DFT results

* NaAg₃HfS₄ (P-43m), calcium substituting for sodium (Ca_Na), 1 in 4: HSE06 (remark: doubtful: it includes the strain energy of another functional's geometry) energy of substitution 0.26 eV
* CsInBr₃ (R-3), cadmium substituting for indium (Cd_In) (site 1 of 2), 1 in 6: LDA (remark: doubtful: it includes the strain energy of another functional's geometry) energy of substitution -0.11 eV
* ordered Zr₀.₅Ti₀.₅As (P6₃mc), molybdenum substituting for titanium (Mo_Ti), 1 in 8: r2SCAN energy of substitution 2.27 eV
* Sn₂Sb₂STe₄ (P-3m1), bromine substituting for tellurium (Br_Te) (6-fold site), 1 in 16: optPBE-vdW energy of substitution -0.47 eV
* YSi₃ (I4/mmm), gadolinium substituting for yttrium (Gd_Y) (site 1 of 2), 1 in 8: HSE06 energy of substitution 0.11 eV
* L12 PtCu₃, aluminum substituting for copper (Al_Cu), 1 in 24: r2SCAN energy of substitution -1.96 eV
* La₃BiO₆ (R-3), lutetium substituting for lanthanum (Lu_La), 1 in 12: r2SCAN energy of substitution 0.02 eV
* Mg2SiO4 (Fd-3m), Te substituting for Mg, 1 in 8: PBEsol energy of substitution 7.72 eV
* TaNi₆Ga (P4/mmm), niobium substituting for tantalum (Nb_Ta), 1 in 4: mBEEF (remark: doubtful: it includes the strain energy of another functional's geometry) energy of substitution 0.29 eV
* sodalite-type Ca₄Al₆O₁₃, iron substituting for aluminum (Fe_Al), 1 in 12: LDA (remark: doubtful: it includes the strain energy of another functional's geometry) energy of substitution 5.35 eV
* Ba₂ZnAs₂ (C2/c), gold substituting for zinc (Au_Zn), 1 in 6: r2SCAN (remark: doubtful: it includes the strain energy of another functional's geometry) energy of substitution 1.07 eV
* CdZn₇S₆Se₂ (P1), tellurium substituting for selenium (Te_Se) (next to 4 Zn), 1 in 4: MACE-MPA-0 (machine-learned potential) energy of substitution 0.84 eV
* Ir₅ZnAl₄ (P4/mmm), silicon substituting for aluminum (Si_Al) (8-fold site), 1 in 16: PBEsol energy of substitution 1.04 eV
* double perovskite Ca₂CoTeO₆, indium substituting for calcium (In_Ca), 1 in 8: HSE06 (remark: doubtful: it includes the strain energy of another functional's geometry) energy of substitution 5.75 eV
* AgHg₂GaTe₄ (I-42m), cadmium substituting for mercury (Cd_Hg), 1 in 8: SevenNet-l3i5 (machine-learned potential) energy of substitution -0.56 eV
* ScIn₂CrO₆ (R3), gallium substituting for indium (Ga_In) (site 2 of 2), 1 in 8: r2SCAN+rVV10 (remark: doubtful: it includes the strain energy of another functional's geometry) energy of substitution -0.23 eV